{"formula": "Cl-covered Ge(110)", "case": "neutral Sn atom on Ge's site, 1.36 nm² surface cell", "xc": "r2SCAN+rVV10", "remark": "includes the strain of a crowded layer", "⟨d(Sn–host)⟩ for the bonds of Sn in the top atomic layer [Å]": 2.61, "avg. Sn-host bond length (Sn in atomic layer 2) [Å]": 2.60, "average bond length between Sn in the third atomic layer and its host neighbors [Å]": 2.59, "mean length of the Sn atom's bonds to the host in the fourth atomic layer [Å]": 2.59, "average Sn–host bond length for Sn in the sixth atomic layer [Å]": 2.58}